Computed values

| formula | space group | method | result | experiment |
|---|---|---|---|---|
| TlFeBr<sub>3</sub> | Imma | r2SCAN | density ρ 5.94 g/cm^3; energy relative to the most stable decomposition products 49 meV/atom; cohesive energy per atom 2.94 eV atom⁻¹ | - |
| Ba5PdPb2 | Fmmm | r2SCAN | calculated band gap 0.00 eV | - |
| Cu₂ZnTiS₄ | P4̄2m, No. 111 | HSE06 | calculated band gap 2.68 eV | - |
| BaGa<sub>2</sub>Se<sub>4</sub> | P4/nbm | PBE | magnetization M 0.00 μB/atom | - |
| Ti2MoPb | P42/mmc | r2SCAN | heat of formation 0.02 eV atom⁻¹ | - |
| Fe<sub>2</sub>O<sub>3</sub> | R-3 | r2SCAN+U | density ρ 4.97 g/cm^3; energy relative to the most stable decomposition products 85 meV/atom | Fe2O3 (R-3c): density = 5.3 g/cm³ (native mineral) |
| LiTi<sub>5</sub>Sn<sub>3</sub> | Cmcm | PBE | maximum magnetic moment on an individual atom 0.36 Bohr magnetons; volume magnetization μ<sub>0M</sub> 0.10 T; Fermi-level spin polarization magnitude 9 %; energy by which FM order is favored over the best competing order 3.3 meV per magnetic atom | - |
| LiInSnF₆ | R3, No. 146 | r2SCAN | density ρ 4.36 g/cm^3; energy relative to the most stable decomposition products 76 meV/atom; cohesive energy per atom 4.08 eV atom⁻¹ | - |
| ZrCoGe | P4/nmm | r2SCAN | maximum magnetic moment on an individual atom 0.97 Bohr magnetons; volume magnetization μ<sub>0M</sub> 0.21 T; Fermi-level spin polarization magnitude 23 %; energy by which FM order is favored over the best competing order 12 meV per magnetic atom | - |
| NiHfCl<sub>6</sub> | R-3 | r2SCAN+U | density ρ 4.07 g/cm^3; energy relative to the most stable decomposition products 67 meV/atom | - |
| Li3PSe4 | P-43m | HSEsol | calculated band gap 3.11 eV | - |
| Be<sub>2</sub>MnO<sub>4</sub> | Cmmm | r2SCAN+U | modulus of rigidity (G) 149 GPa; modulus of elasticity 368 GPa | - |
| ZrBeSi | P-6m2 | r2SCAN | bulk modulus B<sub>0</sub> 144 GPa | - |
| Tm3Ni7B2 | R-3m | PBE | density ρ 9.94 g/cm^3; energy relative to the most stable decomposition products 10 meV/atom; DOS(E<sub>F</sub>) 0.62 per eV per atom | - |
| CuGaBr4 | P-42c | r2SCAN | magnetization M 0.00 μB/atom | - |
| Y2Au4ZnIn | R-3m | r2SCAN | volume per atom 20.3 A^3/atom | - |